Computed values

PBEsol on HSE06 geometries run on SiO2 on the basal planes of 4H-SiC, C vacancy (charge +2; 1.3 Å into the 4H-SiC from the interface at the Si face (0001) of 4H-SiC; nearest its centre are O at 0.3 Å, Si at 1.9 Å and Si at 2.0 Å) in a stack (remark: atoms' shifts narrowly missed their lab check; one small model of the interface; atoms move off their sites) finished: initial-state Si 2p binding-energy shift caused by the defect (one atom 3.6 Å from the defect's centre) = 0.74 eV